First-principles data

According to r²SCAN, InP (F-43m) (in tension along [110], other stresses relaxed) has a volumetric strain at a tensile strain of 1% of 0.4 %, a volumetric strain at a tensile strain of 2.5% of 1.1 %, a volumetric strain at a tensile strain of 5% of 2.0 %, a volumetric strain at a tensile strain of 7.5% of 2.9 %, a volumetric strain at a tensile strain of 10% of 3.7 % and a volumetric strain at a tensile strain of 12.5% of 4.3 %. According to r²SCAN, cobalt disilicide (CoSi2) (Fm-3m, #225) (fluorite-type structure, in uniaxial strain normal to (110), lateral lattice held) has a volumetric strain at a tensile strain of 1.2% of 1.2 %, a volumetric strain at a tensile strain of 3% of 3.0 %, a volumetric strain at a tensile strain of 6% of 6.0 %, a volumetric strain at a tensile strain of 9% of 9.0 % and a volumetric strain at a tensile strain of 12% of 12.0 %. According to r²SCAN, tungsten disilicide (WSi2) (I4/mmm, #139) (C11b-type, [101] tensile loading, transverse and shear stresses relaxed) (remark: past the first instability in r2SCAN) has a volumetric strain at a tensile strain of 12.5% of 8.7 %, a volumetric strain at a tensile strain of 15% of 10.3 % and a volumetric strain at a tensile strain of 17.5% of 11.9 %. At the r²SCAN level, copper (Cu) (Fm-3m, #225) ((110)[001] shear loading, all other σ_ij = 0) shows a volumetric strain at a shear strain of 1.4% of 0.0 %, a volumetric strain at a shear strain of 3.5% of 0.1 %, a volumetric strain at a shear strain of 7% of 0.4 %, a volumetric strain at a shear strain of 10.5% of 1.0 %, a volumetric strain at a shear strain of 14% of 1.7 % and a volumetric strain at a shear strain of 17.5% of 2.6 %. According to r²SCAN, GaAs (F-43m) (under a constant hydrostatic pressure of 8 GPa, in tension along [100], other stresses relaxed, stress and strain counted from the hydrostatic state) has a volumetric strain at a tensile strain of 1% of 0.3 %, a volumetric strain at a tensile strain of 2.5% of 0.7 %, a volumetric strain at a tensile strain of 5% of 1.5 %, a volumetric strain at a tensile strain of 7.5% of 2.4 %, a volumetric strain at a tensile strain of 10% of 3.4 % and a volumetric strain at a tensile strain of 12.5% of 4.4 %. At the r²SCAN level, ruthenium metal (Ru) (Fm-3m, #225) (tensile axis ∥ [100], all other σ_ij = 0) shows a volumetric strain at a tensile strain of 1% of 0.3 %, a volumetric strain at a tensile strain of 2.5% of 0.9 % and a volumetric strain at a tensile strain of 5% of 1.9 %. According to r²SCAN, CeO2 (Fm-3m) (fluorite-type structure, in tension along [110], other stresses relaxed) (remark: past the first instability in r2SCAN) has a volumetric strain at a tensile strain of 15% of 6.7 %, a volumetric strain at a tensile strain of 17.5% of 8.3 %, a volumetric strain at a tensile strain of 20% of 9.9 %, a volumetric strain at a tensile strain of 22.5% of 11.6 %, a volumetric strain at a tensile strain of 25% of 13.5 % and a volumetric strain at a tensile strain of 27.5% of 15.4 %. At the r²SCAN level, LiNbO3 (R3c) (LiNbO3-type structure, in tension along [2-1-13], other stresses relaxed) shows a volumetric strain at a tensile strain of 1% of 0.5 %, a volumetric strain at a tensile strain of 2.5% of 1.2 %, a volumetric strain at a tensile strain of 5% of 2.6 %, a volumetric strain at a tensile strain of 7.5% of 4.3 %, a volumetric strain at a tensile strain of 8.8% of 5.3 % and a volumetric strain at a tensile strain of 10% of 6.5 %. According to r²SCAN, aluminum (Al) (Fm-3m, #225) ((111)[11-2] shear at a constant hydrostatic pressure of 4 GPa, other stress components relaxed, stress and strain relative to the hydrostatic state) has a volumetric strain at a shear strain of 1.4% of 0.0 %, a volumetric strain at a shear strain of 3.5% of 0.1 %, a volumetric strain at a shear strain of 7% of 0.3 %, a volumetric strain at a shear strain of 10.5% of 0.6 % and a volumetric strain at a shear strain of 14% of 1.0 %. According to r²SCAN, gallium(III) nitride (GaN) (P63mc, #186) (wurtzite phase, under uniaxial tensile stress in the [10-10] direction) has a volumetric strain at a tensile strain of 15% of 8.7 %, a volumetric strain at a tensile strain of 17.5% of 10.7 %, a volumetric strain at a tensile strain of 20% of 13.1 % and a volumetric strain at a tensile strain of 22.5% of 19.5 %. At the r²SCAN level, molybdenum disilicide (MoSi2) (I4/mmm, #139) (C11b-type, [110] tensile loading, transverse and shear stresses relaxed) (remark: past the first instability in r2SCAN) shows a volumetric strain at a tensile strain of 12.5% of 9.9 %, a volumetric strain at a tensile strain of 15% of 12.0 %, a volumetric strain at a tensile strain of 17.5% of 14.2 %, a volumetric strain at a tensile strain of 20% of 16.2 %, a volumetric strain at a tensile strain of 22.5% of 18.2 % and a volumetric strain at a tensile strain of 25% of 20.2 %. At the r²SCAN level, an ordered alloy with Se on 1 of 16 Si sites in Si (Fd-3m) (neutral Si15Se cell of symmetry F-43m, in shear on (111) along [11-2], other stresses relaxed) shows a volumetric strain at a shear strain of 1.4% of 0.0 %, a volumetric strain at a shear strain of 3.5% of 0.0 %, a volumetric strain at a shear strain of 7% of -0.2 %, a volumetric strain at a shear strain of 10.5% of -0.4 %, a volumetric strain at a shear strain of 14% of -0.7 % and a volumetric strain at a shear strain of 17.5% of -1.1 %. At the r²SCAN level, tungsten (W) (Im-3m, #229) (under negative hydrostatic pressure) shows a dilatation (V − V_0)/V_0 at mean linear strain ε_m = 0.8% of 2.4 %, a dilatation (V − V_0)/V_0 at mean linear strain ε_m = 2% of 6.1 %, a dilatation (V − V_0)/V_0 at mean linear strain ε_m = 4% of 12.5 %, a dilatation (V − V_0)/V_0 at mean linear strain ε_m = 6% of 19.1 %, a dilatation (V − V_0)/V_0 at mean linear strain ε_m = 8% of 26.0 % and a dilatation (V − V_0)/V_0 at mean linear strain ε_m = 10% of 33.1 %. At the r²SCAN level, nickel monosilicide (NiSi) (Pnma, #62) (MnP prototype, b < a < c setting, pure shear stress on (101) along [010], other strains free to relax) (remark: past the peak, where the crystal may have given way) shows a volumetric strain at a shear strain of 11.8% of 1.6 %. At the r²SCAN level, an ordered alloy with Sn on 1 of 8 Al sites in AlN (P63mc) (wurtzite structure, neutral Al7SnN8 cell of symmetry P3m1, in tension along [0001], other stresses relaxed) (remark: run without spin, though a magnetic state lies lower at the highest stress) shows a volumetric strain at a tensile strain of 11.9% of 8.4 % and a volumetric strain at a tensile strain of 12.5% of 9.0 %. According to r²SCAN, aluminum oxide (Al2O3) (R-3c, #167) (corundum structure, uniaxial strain perpendicular to (10-10), in-plane lattice parameters fixed) has a volumetric strain at a tensile strain of 15% of 15.0 % and a volumetric strain at a tensile strain of 18% of 18.0 %. According to r²SCAN, molybdenum phosphide (MoP) (P-6m2, #187) (WC structure, under uniaxial tensile stress along [10-10]) has a volumetric strain at a tensile strain of 1% of 0.5 %, a volumetric strain at a tensile strain of 2.5% of 1.3 %, a volumetric strain at a tensile strain of 5% of 2.7 %, a volumetric strain at a tensile strain of 7.5% of 4.0 %, a volumetric strain at a tensile strain of 10% of 5.3 % and a volumetric strain at a tensile strain of 12.5% of 6.6 %. At the r²SCAN level, titanium mononitride (TiN) (Fm-3m, #225) (tensile axis [100], superimposed isotropic tension held at 2 GPa, remaining stresses relaxed, with the hydrostatically expanded crystal as the stress and strain reference) shows a volumetric strain at a tensile strain of 1% of 0.7 %, a volumetric strain at a tensile strain of 2.5% of 1.6 %, a volumetric strain at a tensile strain of 5% of 3.3 % and a volumetric strain at a tensile strain of 7.5% of 5.1 %. According to r²SCAN, indium (In) (I4/mmm, #139) (body-centred tetragonal structure, in tension along [001], other stresses relaxed) (remark: in r2SCAN the structure is unstable, or nearly so, even before it's strained) has a volumetric strain at a tensile strain of 45% of 25.2 %, a volumetric strain at a tensile strain of 47.5% of 27.2 % and a volumetric strain at a tensile strain of 50% of 29.2 %. At the r²SCAN level, titanium disilicide (TiSi2) (Fddd, #70) (C54 structure, axes b < a < c, in biaxial tension in (100), equal strains in the plane, free along its normal) (remark: past the first instability in r2SCAN) shows a dilatation (V − V_0)/V_0 at ε_biaxial = 10% of 19.1 %, a dilatation (V − V_0)/V_0 at ε_biaxial = 12% of 22.5 %, a dilatation (V − V_0)/V_0 at ε_biaxial = 14% of 25.4 % and a dilatation (V − V_0)/V_0 at ε_biaxial = 16% of 26.3 %. At the r²SCAN level, germanium (Ge) (Fd-3m, #227) (tensile axis ∥ [221], all other σ_ij = 0) shows a volumetric strain at a tensile strain of 1% of 0.7 %, a volumetric strain at a tensile strain of 2.5% of 1.7 %, a volumetric strain at a tensile strain of 5% of 3.4 %, a volumetric strain at a tensile strain of 7.5% of 5.2 %, a volumetric strain at a tensile strain of 10% of 7.0 % and a volumetric strain at a tensile strain of 12.5% of 8.5 %. According to r²SCAN, magnesia (MgO) (Fm-3m, #225) (tensile axis ∥ [110], all other σ_ij = 0) (remark: past the first instability in r2SCAN) has a volumetric strain at a tensile strain of 32.5% of 27.0 %. According to r²SCAN, carbon (C) (Fd-3m, #227) (uniaxial tension along [100] superimposed on a constant hydrostatic pressure of 8 GPa, other stress components relaxed, stress and strain relative to the hydrostatic state) has a volumetric strain at a tensile strain of 30% of 32.4 %, a volumetric strain at a tensile strain of 32.5% of 36.0 %, a volumetric strain at a tensile strain of 35% of 39.7 %, a volumetric strain at a tensile strain of 37.5% of 43.5 %, a volumetric strain at a tensile strain of 40% of 47.5 % and a volumetric strain at a tensile strain of 42.5% of 51.0 %. At the r²SCAN level, hafnia (HfO2) (P21/c, #14) (monoclinic baddeleyite phase, a < b < c, β = 100°, strained along the (100) normal, all other strain components zero) shows a volumetric strain at a tensile strain of 1.2% of 1.2 %, a volumetric strain at a tensile strain of 3% of 3.0 %, a volumetric strain at a tensile strain of 6% of 6.0 % and a volumetric strain at a tensile strain of 9% of 9.0 %. According to r²SCAN, tantalum metal (Ta) (Im-3m, #229) (under negative hydrostatic pressure) (remark: past the first instability in r2SCAN) has a dilatation (V − V_0)/V_0 at mean linear strain ε_m = 8% of 26.0 %, a dilatation (V − V_0)/V_0 at mean linear strain ε_m = 10% of 33.1 %, a dilatation (V − V_0)/V_0 at mean linear strain ε_m = 12% of 40.5 %, a dilatation (V − V_0)/V_0 at mean linear strain ε_m = 14% of 48.2 %, a dilatation (V − V_0)/V_0 at mean linear strain ε_m = 16% of 56.1 % and a dilatation (V − V_0)/V_0 at mean linear strain ε_m = 18% of 64.3 %. At the r²SCAN level, TaN (P-6m2) (WC-type structure, under a constant hydrostatic tension of 2 GPa, in tension along [0001], other stresses relaxed, stress and strain counted from the hydrostatic state) shows a volumetric strain at a tensile strain of 15% of 11.5 %. According to r²SCAN, ruthenium aluminide (RuAl) (Pm-3m, #221) ((100) biaxial tension, equal in-plane strains, zero out-of-plane normal stress) (remark: run without spin, though a magnetic state lies lower at the highest stress; past the first instability in r2SCAN) has a dilatation (V − V_0)/V_0 at ε_biaxial = 12% of 16.1 %, a dilatation (V − V_0)/V_0 at ε_biaxial = 14% of 19.0 %, a dilatation (V − V_0)/V_0 at ε_biaxial = 16% of 21.7 % and a dilatation (V − V_0)/V_0 at ε_biaxial = 18% of 23.8 %. According to r²SCAN, silicon carbide (SiC) (F-43m, #216) ((111)[-1-12] shear loading, all other σ_ij = 0) has a volumetric strain at a shear strain of 33.2% of 1.5 % and a volumetric strain at a shear strain of 35% of 2.8 %. At the r²SCAN level, silicon dioxide (SiO2) (P3121, #152) (α-quartz-type, under isotropic tensile stress) (remark: the structure may change to another form before the highest stress) shows a dilatation (V − V_0)/V_0 at mean linear strain ε_m = 10% of 33.1 %, a dilatation (V − V_0)/V_0 at mean linear strain ε_m = 12% of 40.5 %, a dilatation (V − V_0)/V_0 at mean linear strain ε_m = 14% of 48.1 %, a dilatation (V − V_0)/V_0 at mean linear strain ε_m = 16% of 56.1 %, a dilatation (V − V_0)/V_0 at mean linear strain ε_m = 18% of 64.3 % and a dilatation (V − V_0)/V_0 at mean linear strain ε_m = 18.5% of 66.4 %. According to r²SCAN, silicon nitride (Si3N4) (P63/m, #176) (β-Si3N4 type, pure shear stress on the (10-10) plane in the [-12-10] direction) has a volumetric strain at a shear strain of 1.4% of 0.0 %, a volumetric strain at a shear strain of 3.5% of 0.0 %, a volumetric strain at a shear strain of 7% of -0.2 %, a volumetric strain at a shear strain of 10.5% of -0.5 %, a volumetric strain at a shear strain of 14% of -0.8 % and a volumetric strain at a shear strain of 17.5% of -1.3 %. At the r²SCAN level, niobium mononitride (NbN) (Fm-3m, #225) (tensile axis ∥ [110], all other σ_ij = 0) (remark: in r2SCAN the structure is unstable, or nearly so, even before it's strained) shows a volumetric strain at a tensile strain of 7.2% of 1.5 % and a volumetric strain at a tensile strain of 7.5% of 1.4 %. At the r²SCAN level, tantalum monocarbide (TaC) (Fm-3m, #225) (tensile axis ∥ [100], all other σ_ij = 0) (remark: past the first instability in r2SCAN) shows a volumetric strain at a tensile strain of 7.5% of 5.4 %, a volumetric strain at a tensile strain of 10% of 7.1 %, a volumetric strain at a tensile strain of 12.5% of 8.9 %, a volumetric strain at a tensile strain of 15% of 10.6 %, a volumetric strain at a tensile strain of 17.5% of 12.4 % and a volumetric strain at a tensile strain of 20% of 14.2 %.